DFT results

orthorhombic antipolar HfO2 (space group No. 61, Pbca) containing strontium on 3.12% of its cation sites and charge-balancing oxygen vacancies on 1.56% of its O sites, lattice-matched to the polar phase's (111) plane under -2% biaxial strain, own minimum-energy orientation, cation disorder from a single Hf31SrO63 SQS / r²SCAN+rVV10 / mean qB(Sr): 1.59 e / mean qB(Hf): 2.72 e / mean qB(O): -1.36 e
antipolar orthorhombic (Pbca) ZrO2 with Sr on 3.12% of the cation sites and compensating vacancies on 1.56% of the O sites, clamped to the polar phase's (111) plane at -3% biaxial strain, in its own lowest orientation, one quasi-random Zr31SrO63 cell / r²SCAN+rVV10 / mean qB(Sr): 1.59 e / mean qB(Zr): 2.68 e / mean qB(O): -1.34 e